Task: estimate the r²SCAN+SOC result for Rb₂BeSiO₄ (Fddd).
Answer: spin-splitting energy ΔE (VB) 0.00 meV, coefficient α of the SOC-induced valence-band spin splitting 0.00 eV Å, magnitude of the conduction-band spin splitting 0.00 meV and conduction-band spin-splitting coefficient α 0.00 eV Å

Q: What does r²SCAN give for Ca₃Sc₂NpN₆ (C2/m)?
A: The magnetic moment at the Np site is 1.14 Bohr magnetons.

Task: estimate the r²SCAN+rVV10 result for RaAg₂SnS₄ (I222).
Answer: valence-band separation Ev1 − Ev2 1.63 eV

Task: estimate the r²SCAN result for LaIrGe (Pnma).
Answer: absolute value of the nuclear quadrupole coupling constant of germanium 23.5 MHz and highest ν_NQR(Ge) 3.78 MHz

Task: estimate the r²SCAN result for Sr₂MgAu₄Si₃ (P4̄m2).
Answer: reflection dip wavelength λ_dip 690 nm and minimum reflectance of the dip 49 %

Task: estimate the HSE06 result for KVO₂(IO₃)₂·H₂O (P2₁2₁2₁).
Answer: theoretical minimum direct energy gap 4.57 eV, theoretical band gap with SOC 4.45 eV and theoretical smallest same-k valence-to-conduction gap with SOC 4.53 eV

Task: estimate the r²SCAN+rVV10 result for C8H7N3S2 (P212121).
Answer: mean atoms-in-molecules (AIM) charge on C 0.22 e, mean atoms-in-molecules (AIM) charge on H 0.30 e, mean atoms-in-molecules (AIM) charge on N -1.31 e and mean atoms-in-molecules (AIM) charge on S 0.01 e

Q: What does r²SCAN+rVV10 give for Ra4Cu2O4IBr (P2/m)?
A: The mean atoms-in-molecules (AIM) charge on Ra is 1.56 e, the mean atoms-in-molecules (AIM) charge on Cu is 0.40 e, the mean atoms-in-molecules (AIM) charge on O is -1.36 e, the mean atoms-in-molecules (AIM) charge on I is -0.77 e and the mean atoms-in-molecules (AIM) charge on Br is -0.83 e.

Q: What does r²SCAN+rVV10 give for C₆H₆CoNO₃P (P1̄)?
A: The mean atoms-in-molecules (AIM) charge on N is -1.35 e, the mean atoms-in-molecules (AIM) charge on H is 0.09 e, the mean atoms-in-molecules (AIM) charge on Co is 1.37 e, the mean atoms-in-molecules (AIM) charge on C is 0.06 e, the mean atoms-in-molecules (AIM) charge on P is 3.66 e and the mean atoms-in-molecules (AIM) charge on O is -1.51 e.

Q: What does r²SCAN give for TiCrGe (Pnma)?
A: The n(Ti 3d) per atom summed over filled states is 2.9, the barycentre of the filled part of the Ti 3d band referenced to the Fermi energy is -1.65 eV, the n(Cr 3d) per atom summed over filled states is 5.1, the barycentre of the filled part of the Cr 3d band referenced to the Fermi energy is -2.06 eV, the n(Ge 4s) per atom summed over filled states is 1.4 and the barycentre of the filled part of the Ge 4s band referenced to the Fermi energy is -9.42 eV.

Task: estimate the r²SCAN+U+rVV10 result for TiVCl₆ (P3̄1m).
Answer: atomic volume 24.1 A^3/atom

Q: What does r²SCAN give for double perovskite Ba₂YIrO₆?
A: The single-crystal elastic constant C11 is 298 GPa, the single-crystal elastic constant C12 is 79.8 GPa and the single-crystal elastic constant C44 is 61.3 GPa.

Q: What does r²SCAN give for LiLaHf₂N₄ (Cmcm)?
A: The electron DOS effective mass is 0.44 m_e, the conduction band effective density of states Nc at 300 K is 7.2e+18 cm⁻³, the energy difference between the first and second conduction bands is 0.72 eV, the valence-band hole effective mass is 1.0 m_e, the DOS effective mass m*_DOS (holes) is 1.7 m_e and the effective valence band density of states (300 K) is 5.4e+19 cm⁻³.

Task: estimate the r²SCAN result for Mg₆CrN₅ (P6₃/mcm).
Answer: hole effective mass mh* in the (001) plane 32 m_e

Task: estimate the r²SCAN result for YSc₂Ir (Cmcm).
Answer: yttrium electric field gradient (Vzz) 6.29 ×10²¹ V/m², EFG asymmetry parameter η at the Y site 0.16, scandium electric field gradient (Vzz) 0.59 ×10²¹ V/m², EFG asymmetry parameter η at the Sc site 0.58, absolute value of the nuclear quadrupole coupling constant of scandium 3.13 MHz and highest ν_NQR(Sc) 0.646 MHz

Task: estimate the r²SCAN result for Y4IrGe8 (Pmm2).
Answer: formation energy -0.68 eV/atom